DFT results

[rev-vdW-DF2] CO(ads) → C(ads) + O(ads) on Ru(0001): C-O distance in the transition state (breaking bond) = 1.77 Å, magnitude of the transition state's imaginary frequency (rigid slab) = 498 cm-1, net Bader charge on the adsorbate in the transition state = -1.10 e, zero-point correction to the forward barrier = -0.09 eV
[rev-vdW-DF2] scission of surface-bound CHOH into surface-bound CH and OH on Cu(111): C-O distance in the transition state (breaking bond) = 1.97 Å, magnitude of the transition state's imaginary frequency (rigid slab) = 358 cm-1, net Bader charge on the adsorbate in the transition state = -0.76 e, zero-point correction to the forward barrier = -0.10 eV
[rev-vdW-DF2] elementary step cyclo[C(CH2CH3)(O)CHCHCHCH]* → (EtCp)* + O* over Ir(211): C-O distance in the transition state (breaking bond) = 1.91 Å, magnitude of the transition state's imaginary frequency (rigid slab) = 276 cm-1, net Bader charge on the adsorbate in the transition state = -0.66 e, zero-point correction to the forward barrier = -0.06 eV
[rev-vdW-DF2] CH3CO(ads) → CH3C(ads) + O(ads) on the Ni(111) surface: C-O distance in the transition state (breaking bond) = 1.78 Å, magnitude of the transition state's imaginary frequency (rigid slab) = 514 cm-1, net Bader charge on the adsorbate in the transition state = -0.83 e, zero-point correction to the forward barrier = -0.04 eV
[rev-vdW-DF2] CH2CH(CH2)O(ads) → CH2CHCH2(ads) + O(ads) on the Mo(111) surface: C-O distance in the transition state (breaking bond) = 1.84 Å, magnitude of the transition state's imaginary frequency (rigid slab) = 420 cm-1, net Bader charge on the adsorbate in the transition state = -1.40 e, zero-point correction to the forward barrier = -0.05 eV
[rev-vdW-DF2] the reaction CCHCHCHCO* → CCHCHCHC* + O* on Rh(111): C-O distance in the transition state (breaking bond) = 1.89 Å, magnitude of the transition state's imaginary frequency (rigid slab) = 479 cm-1, net Bader charge on the adsorbate in the transition state = -1.03 e, zero-point correction to the forward barrier = -0.06 eV